Computed values

| Formula | Case | Functional | Remark | Energy of the transition state less that on the clean surface, both relative to the gas [eV] |
|---|---|---|---|---|
| reaction RuO(EtCp)* → Ru(EtCp)* + O* on Ru(10-15) precovered with 11.8 O per nm² | A = 1.35 nm² | RPBE//rev-vdW-DF2 | the layer rearranges into a higher form than its reference, and a lower one may exist; the search may have missed a lower arrangement of the layer; it binds differently on the clean surface | 3.56 |
| RhCl(CO)$_2$* → RhCl(CO)* + CO* on Rh(211) precovered with 3.7 Si atoms/nm² | A = 1.07 nm² | r2SCAN+rVV10//rev-vdW-DF2 | the same calculation in rev-vdW-DF2 missed its lab check on clean surfaces' barriers; the slab's lower magnetic state isn't used; the clean surface's value is doubtful | -0.18 |